Simulation summary

## Ga-site vacancy close to the SiO2/GaN(1-100) interface, 6.2 Å into the GaN from interface 2, at a site bonded to 4 N
HISS results
remark: one site in one model; the defect moves or rebonds away from this site; the same calculation in HSE06 missed its lab check
thermodynamic charge transition level ε(+3/+2) referenced to the GaN valence band maximum: 1.06 eV
thermodynamic charge transition level ε(+2/0) referenced to the GaN valence band maximum: 1.05 eV

## interstitial H near Si3N4 on polar GaN faces, 2.7 Å into the amorphous Si3N4 from interface 1, the Ga face, (0001), of GaN against Si3N4, bonded to 1 N at charge +2, bonded to 1 Si at charge -1
TASK results
remark: one site in one model; a metastable level in HSE06; the defect moves or rebonds away from this site; the H stays a proton, with its electrons on the stack's own atoms; the same calculation in HSE06 missed its lab check
thermodynamic charge transition level ε(+1/0) referenced to the GaN valence band maximum: 2.84 eV

## an N vacancy with added O near the interface of Al2O3 on GaN(0001), 0.9 Å into the GaN from interface 2, the N face, (000-1), of GaN against Al2O3
TASK results
remark: one site in one model; one charge is only metastable; the same calculation in HSE06 missed its lab check
thermodynamic charge transition level ε(+1/-1) referenced to the GaN valence band maximum: 3.67 eV

## a Ga dangling bond (backed by three N) with Si in place of the Ga near the interface of HfO2 on GaN(0001), 0.7 Å into the GaN from interface 1, the Ga face, (0001), of GaN against HfO2
HISS results
remark: one site in one model; the same calculation in HSE06 missed its lab check
thermodynamic charge transition level ε(+2/+1) referenced to the GaN valence band maximum: 2.39 eV
thermodynamic charge transition level ε(+1/0) referenced to the GaN valence band maximum: 3.23 eV

## interstitial O near the interface of Al2SiO5 on GaN(0001), 0.0 Å into the amorphous Al2SiO5 from interface 2, the N face, (000-1), of GaN against Al2SiO5, bonded to 1 Al + 3 Ga at charge +2, bonded to 1 Ga + 2 Si at charge -2
r2SCAN results
remark: one site in one model; includes a wider rearrangement of the stack; the defect moves or rebonds away from this site; its depth differs with its charge; the same calculation in HSE06 missed its lab check
thermodynamic charge transition level ε(+2/0) referenced to the GaN valence band maximum: 0.93 eV